Calculated properties

wurtzite GaN (P6$_3$mc, #186), point defect N$_\text{Ga}$, charge +3, spin 1/2, about Cs symmetry, nucleus: Ga with 4 N at 1.93 to 1.95 Å, 1.95 Å from the atom with the most spin by DD-PBE0 on HSE06 geometries -> C$_Q$(⁶⁹Ga) 13.1 MHz, spin density integrated over the atom's Voronoi cell -0.001 electrons
the reaction cyclo[SiSiSi]* → SiSiSi* on Mo(321) by r2SCAN+rVV10//rev-vdW-DF2 (remark: the same calculation in rev-vdW-DF2 missed its lab check; an adsorbate's atoms are at most weakly bonded to each other; the saddle has no imaginary mode on a rigid slab) -> reaction barrier measured from the adsorbed reactant 0.12 eV
Si2N2O (Cmc21), Al on Si's site, charge +1, spin 1, about C1 symmetry, nucleus: O with 2 Si at 1.60 to 1.64 Å, 2.65 Å from the atom with the most spin, mean of 2 alike by HSE06 -> isotropic ¹⁷O HFCC -5.51 MHz, ¹⁷O axial hyperfine parameter b with A∥ = a + 2b -2.62 MHz, electric quadrupole interaction constant eQV_zz/h of O-17 -5.11 MHz, η$_Q$ 0.25, spin density integrated over the atom's Voronoi cell 0.027 electrons, net s-electron spin within the atom's projector augmented-wave sphere 0.002 electrons
H-covered Si0.25Ge0.75(001)-2×1, strained to the lattice of Si (−3.0%), reaction H* + H* → H2(g) (recombinative desorption) at the two atoms of one dimer (Si-H and Si-H), 2.36 nm² cell by transition-state theory on rev-vdW-DF2//r2SCAN+rVV10 (remark: r2SCAN+rVV10 missed its lab check on barriers; one random arrangement of the alloy) -> decadic logarithm of the kinetic constant for passing over the barrier, k in s⁻¹, at 300 °C -7.5, decadic logarithm of the kinetic constant for passing over the barrier, k in s⁻¹, at 400 °C -4.4, decadic logarithm of the kinetic constant for passing over the barrier, k in s⁻¹, at 500 °C -2.1
bare Mo(110) vs. a-SiO$_2$ (4.1 OH/nm²), initial uptake of Mo(CO)6 after the inhibitor HCOOH (100 Pa; a full layer wherever it stays), 10 Pa precursor partial pressure by transition-state theory on rev-vdW-DF2//r2SCAN+rVV10 (no better than guessing on published processes) (remark: this method missed its lab check on sticking probabilities; first steps on ideal surfaces, not a film's selectivity; one patch of a glass that a learned potential made; the slab has a lower form; this approach missed its lab check on selectivity; uptake on SiO2 is rough) -> log10 of the ratio of the uptake rate on Mo(110) to that on SiO$_2$ at 150 °C -7.3
first intermediate of Ge–Si bond scission in Ge(SiH$_3$)(OH)$_2$-SiH$_3$ (SiGe cluster model) by aqueous OH⁻, 3 further explicit waters, etchant at 1 mol/L, associative path; at this point: adduct by ωB97M-V/SMD//B3LYP-D4 -> Ge-Si Wiberg bond order (bond to the leaving group) 0.93, IAO atomic charge at the Ge centre 0.87 e, IAO partial charge of the leaving silicon atom 0.39 e
(111) facet of MgO, hydroxylated to 13.1 bridging OH per nm², Cl atom (bonded to Ti; accepting an H bond from O; one of 4 alike) of intact adsorbed TiCl4, surface concentration Γ = 1.09 nm⁻² by r2SCAN ΔSCF on r2SCAN+rVV10 geometries (remark: its lab check passed, but had no case like this; a bond of the surface opens) -> Cl 2p3/2 core-electron binding energy (CEBE) from the adsorbate-free substrate's vacuum level on a scale anchored to one measured line 201.00 eV
antipolar Pbca phase of HfO$_2$ with In substituted on 18.8% of the cation sites and 4.69% of the O sites vacant for charge compensation, fully relaxed Hf$_{26}$In$_6$O$_{61}$ supercell, one special quasi-random structure by r2SCAN+rVV10 -> V per cation 33.32 Å3
gas-phase dissociative electron attachment e⁻ + InF3(SMe2) → InF3⁻ + Me2S by ωB97M-V//ωB97X-D3(BJ) (remark: not checked against measurements) -> thermochemical onset at 0 K -1.18 eV
amorphous indium gallium oxide with an atomic In:Ga ratio of 3:1, O atom (bonded to 2 In and 1 Ga; 3.83 Å from the defect) at interstitial H (charge +1; as a hydroxyl; nearest metals Ga at 2.3 Å, In at 2.6 Å, In at 2.8 Å, In at 3.0 Å and In at 3.0 Å) by LAK on r2SCAN geometries (remark: such values missed their lab check; a learned potential made the glass) -> ¹⁷O quadrupole coupling constant (C_Q) 4.84 MHz
A15 Mo$_3$Sn by PBEsol -> lattice parameter along the a axis 5.0631 Å; vs measured: a = 5.09 Å (A15)
a 5-atom Pt cluster on Cu(100), unreacted with the surface by RPBE (remark: the same calculation in r2SCAN+rVV10 missed its lab check; a larger cell may hold a lower, longer shape) -> energy of the heaped or upright form less the flat-lying form 1.21 eV
the gas-phase reaction InF3(SMe2) → InF3 + Me2S by a collision-limit estimate on PBE0-D3(BJ) (remark: not checked against measurements) -> upper-limit estimate of log10(k$_∞$ / s⁻¹) at T = 200 °C 3.4, upper-limit estimate of log10(k$_∞$ / s⁻¹) at T = 300 °C 5.8, upper-limit estimate of log10(k$_∞$ / s⁻¹) at T = 400 °C 7.5
gaseous Ru(CO)2(PF3), name: dicarbonyl(trifluorophosphine)ruthenium by B2GP-PLYP-D3(BJ)//ωB97X-D3(BJ) (remark: not checked against measurements) -> IE_v 8.39 eV, adiabatic ionization energy 7.68 eV, vertical electron affinity (VEA) 1.79 eV, adiabatic electron affinity 2.20 eV, negative-ion vertical detachment energy 2.69 eV
CHOH/Ru(10-15) by r2SCAN+rVV10//rev-vdW-DF2 (remark: the same calculation in rev-vdW-DF2 missed its lab check) -> formation energy relative to CH$_4$(g), H$_2$O(g) and H$_2$(g) 0.91 eV
amorphous InGaZnO$_4$, Zn atom (neighbours O at 2.00, 2.01, 2.03, 2.03 and 2.17 Å; nearest metal In at 3.04 Å; 2.41 Å from the defect) at interstitial H (charge +1; as a hydroxyl; nearest metals Zn at 2.3 Å, Zn at 2.4 Å, Zn at 2.5 Å, In at 2.5 Å and In at 2.7 Å) by LAK ΔSCF on r2SCAN geometries (remark: not checked against measurements; a learned potential made the glass; without the cell's charged background, about 0.2 eV higher per unit of positive charge) -> E$_B$(Zn 2p) − ⟨E$_B$(Zn 2p, defect-free film)⟩ -0.19 eV
SiH2(NMe2)2 adsorbed on amorphous Al2O3 with 7.2 OH per nm², coverage 0.90 per nm², intact by rev-vdW-DF2//r2SCAN+rVV10 (remark: not checked against measurements; one small patch, and a learned potential made the glass; the surface is metastable, as it has a lower form) -> energy of adsorption, negative when adsorption is favorable -1.24 eV
pristine bixbyite-type In$_2$O$_3$(111), C atom (in C2H5S; bonded to 2 H, C and S) of reacted EtSH (split into C2H5S (on In) and H (on O)), surface concentration Γ = 0.56 nm⁻² by r2SCAN ΔSCF on r2SCAN+rVV10 geometries (remark: its lab check passed, but had no case like this; other products may be lower) -> C 1s core-electron binding energy (CEBE) from the adsorbate-free substrate's vacuum level on a scale anchored to one measured line 290.51 eV
amorphous In-Ga-Zn oxide (In:Ga:Zn = 2:2:1), O atom (bonded to 1 In and 2 Ga; 3.44 Å from the defect) at interstitial H (charge -1; as a hydroxyl; nearest metals In at 2.6 Å, In at 2.8 Å, In at 2.9 Å, Ga at 3.0 Å and In at 3.1 Å) by LAK on r2SCAN geometries (remark: such values missed their lab check; a learned potential made the glass; the structure isn't a minimum in HSE06; metals trap two of the electrons, and in HSE06 such forms are almost never as stable as charge +1; includes a lasting rearrangement of the glass) -> ¹⁷O quadrupole coupling constant (C_Q) 5.10 MHz
rutile SnO$_2$ (P4$_2$/mnm, #136), V$_\text{O}$–Cl$_\text{O}$, minimum-energy geometry along the jump path by r²SCAN (remark: a rival form or path lies close; not checked against measurements) -> relaxation volume for q = +3, E$_F$ at the VBM 11.5 Å3, trace of the relaxation volume tensor for q = +3, E$_F$ at the CBM 37.2 Å3
Rh(111) with a terrace F density of 4.0 per nm², etch step *RhF + *F → RhF2(g) (the Rh is an adatom, and takes F from the terrace), lateral cell area of 0.99 nm² by RPBE//r2SCAN+rVV10 (remark: not checked against measurements; its electronic state is in doubt; r2SCAN+rVV10's magnetism here may be an artefact; the open-shell product is less sure; the saddle may be that of another motion) -> effective barrier including desorption, defined as the largest rise from any state to a later state 1.94 eV
gas-phase dissociative ionization e⁻ + AlMe(hfac) → Al(hfac) + CH3⁺ + 2 e⁻, hfac: hexafluoroacetylacetonato by B2GP-PLYP-D3(BJ)//ωB97X-D3(BJ) (remark: not checked against measurements) -> thermochemical onset at 0 K 12.73 eV
clean (0001) surface of β-Si$_3$N$_4$, C atom (bonded to 3 H and N; 1.9 Å above the adsorbate-free surface's top heavy atom) of intact adsorbed SiMe3(NMe2), surface concentration Γ = 0.67 nm⁻² by PBEsol ΔSCF on r2SCAN+rVV10 geometries (remark: its lab check passed, but had no case like this; the surface is metastable, as it has a lower form; at best metastable, as a reacted form is lower) -> C 1s core-electron binding energy (CEBE) from the adsorbate-free substrate's vacuum level on a scale anchored to one measured line 290.93 eV
methylated a-SiO$_2$ representing SiOCH, with surface densities of 2.8 nm⁻² for Si-CH$_3$ and 1.4 nm⁻² for OH, reaction O-H* + Ru(EtCp)2 → O-Ru(EtCp)* + EtCpH (Ru(EtCp)2 = bis(ethylcyclopentadienyl)ruthenium) at a full inhibitor layer of butylphosphonic acid (bound by BuPO3H2 + OH* → PC4H10O3* + H2O; 0.7 per nm²), in-plane cell area 1.45 nm², pressure of the gas 10 Pa by transition-state theory on ωB97M-V//r2SCAN+rVV10 (remark: not checked against measurements; one patch of a glass that a learned potential made; the slab may have a lower form; with estimated vibrations) -> log10 of the net rate per site in s⁻¹ at 150 °C, ignoring competing reactions -24.8, log10 of the net rate per site in s⁻¹ at 250 °C, ignoring competing reactions -20.1, log10 of the net rate per site in s⁻¹ at 350 °C, ignoring competing reactions -17.0
the sublimation Zr2(dmap)2(OiPr)6(s) → Zr2(dmap)2(OiPr)6(g), molecular crystal, space group P-1, 2 formula units per primitive cell, an ordered model of a disordered crystal by rev-vdW-DF2 (remark: this method missed its lab check on differences between like compounds; this functional's sublimation energies depend on the pseudopotentials) -> magnitude of the static lattice energy (vibrations neglected) 163.5 kJ mol⁻¹, sublimation enthalpy at 298 K from the static energy with a −2RT correction 158.6 kJ mol⁻¹, intermolecular cohesive energy (molecules fixed in their crystal conformation) 169.9 kJ mol⁻¹, negative of the intramolecular strain energy in the crystal -6.4 kJ mol⁻¹
reaction of Si(CH$_3$)(NH$_2$)$_2$(NHSiH$_3$) with H$_2$O in water to give Si(OH)(CH$_3$)(NH$_2$)$_2$ and SiH$_3$(NH$_2$), purely implicit solvation in pure water, undissociated molecules at 1 M by ωB97M-V/SMD//B3LYP-D4 (remark: checked against only a few measurements) -> Gibbs free energy of reaction at 25 °C -41.6 kJ mol⁻¹, electronic reaction energy ΔE -27.0 kJ mol⁻¹
Ti substituting for Ni at the Σ9 (221)[1-10] symmetric tilt grain boundary in CsCl-type NiAl, solute swapped for a Ni atom 2.8 Å from the plane of the boundary, one per 0.74 nm² of boundary area by r²SCAN (remark: not checked against measurements) -> segregation energy relative to a substitutional site in bulk NiAl (negative = favorable segregation) -0.35 eV
diamond cubic Si (Fd-3m, #227), point defect Ge$_\text{i}$, overall spin moment 0 μB when the defect charge is 0, 1 μB when it is -1 by DD-r2SCAN (remark: such values missed their lab check) -> vertical photoionization energy for electron emission from charge state -1 0.14 eV, vertical transition energy for radiative hole capture, initial charge state -1 1.01 eV, optical ionization energy (vertical) for hole detrapping from charge 0 1.13 eV
SiGe (F-43m) at a substitutional In doping level of 2.2×10²⁰ cm⁻³ (Si-site dopant fraction x = 0.926%), ordered alloy supercell, periodic charge-neutral doping, pristine r2SCAN lattice constants, SOC not included by LAK on r2SCAN geometries (remark: not checked against measurements) -> root-mean-square matrix element for hole scattering by dopants, multiplied by the cell volume, at wavevector transfer 0.38 Å⁻¹ and 0.14 eV from the band edge 180 eV Å³
added nitrogen atom in amorphous WN, averaged over supercells, no ZPE correction by r²SCAN (remark: not checked against measurements; a cell of the glass isn't fully settled; a saddle's energy may be too low, if the glass itself settled; one hop may have a higher saddle; leaves out a cell with no converged saddle; exchange with the host's own atoms wasn't searched, and may be easier; for H in metallic glasses such barriers are mostly above the measured ones; a learned potential made the glass) -> permeation activation energy (per atom, referenced to gas-phase N$_2$) 2.19 eV, diffusion energy barrier 2.76 eV
gaseous HSCH2CH2SH, name: 1,2-ethanedithiol by r2SCAN-D4//ωB97X-D3(BJ) (remark: this method's mean absolute error is over its lab check's limit) -> IE_v 8.75 eV
amorphous In-Ga-Zn oxide (In:Ga:Zn = 1:2:1), O atom (bonded to 1 In and 2 Ga; 2.83 Å from the defect) at an O vacancy holding one H (charge +1; as H on metal; the missing O was bonded to 1 In, 2 Ga and 1 Zn; nearest metals Ga at 1.8 Å, In at 2.0 Å, Ga at 2.5 Å, Zn at 2.6 Å and Ga at 3.7 Å) by LAK on r2SCAN geometries (remark: such values missed their lab check; a learned potential made the glass) -> ¹⁷O quadrupole coupling constant (C_Q) 4.54 MHz